Simulation summary

[PBE+D3(BJ)] ordered TiSSe0.75Te0.25 (space group P3m1): density = 4.724 g/cm³, mean distance to the nearest neighbour = 2.509 Å, lattice constant a = 3.387 Å, lattice constant c = 24.20 Å, mean distance from the Ti site to its 6 nearest neighbours = 2.523 Å
[DFT (PBEsol)] ordered RbCuCl1.5Br1.5 (space group Cm): density = 4.160 g/cm³, mean distance to the nearest neighbour = 2.575 Å, lattice constant a = 12.13 Å, lattice constant b = 6.890 Å, lattice constant c = 6.154 Å, β of the conventional cell = 91.13 °